Computed values

- Fr2TcF6 [Fm-3m]: DFT-r2SCAN magnetic moment 0.3 μB/atom
- Hg3VO2F6 [C2/m]: r²SCAN+U+rVV10 magnetic moment 0.1 μB/atom
- MnBPO4(OH)2 [P3221]: r²SCAN+U magnetic moment 0.0 μB/atom
- SrFe2IrO6(O2) [P-1]: r²SCAN+U magnetic moment 0.0 μB/atom
- FrV2Cl8 [C2/m]: r²SCAN+U+rVV10 magnetic moment 0.3 μB/atom
- Tl2CrHf2S6 [C2/m]: DFT-r2SCAN magnetic moment 0.0 μB/atom
- C5H6N2NiO6 [P-1]: r²SCAN+U+rVV10 magnetic moment 0.1 μB/atom
- Sc8Ta [I4/mmm]: DFT-r2SCAN magnetic moment 0.0 μB/atom
- Mn11Ta4O21 [P-3c1]: r²SCAN+U magnetic moment 0.0 μB/atom
- BiNiB3O7 [Aem2]: r²SCAN+U magnetic moment 0.0 μB/atom
- Mn2Ga2Ge [C2/m]: DFT-r2SCAN magnetic moment 0.0 μB/atom
- Hf6MnZn5 [Immm]: DFT-r2SCAN magnetic moment 0.0 μB/atom